First-principles data

r2SCAN+rVV10 gives Pt at an interstitial site in cristobalite-like GeSe2 (space group I-42d, no. 122) a shortest Pt–Se bond length, q = +2 of 2.44 angstrom, a shortest Pt–Se bond length, q = +1 of 2.47 angstrom, a shortest Pt–Se bond length, q = 0 of 2.38 angstrom and a shortest Pt–Ge bond length, q = -2 of 2.40 angstrom.